DFT results

With r2SCAN meta-GGA, we obtain for As on N's site next to Be on Ga's site in wurtzite GaN (P63mc) (charge +1) a net Bader charge of one gallium atom located 3.2 Å from the centre of the defect of 1.62 e, a net Bader charge of one gallium atom located 3.5 Å from the centre of the defect of 1.62 e, a net Bader charge of one gallium atom located 3.6 Å from the centre of the defect of 1.61 e, a net Bader charge of one nitrogen atom located 3.6 Å from the centre of the defect of -1.60 e, a net Bader charge of one gallium atom located 3.7 Å from the center of the defect, for the lower-valued of 2 kinds of site there of 1.55 e and a Bader charge of one Ga atom 3.7 Å from the defect center (higher value of the 2 types at that distance) of 1.61 e.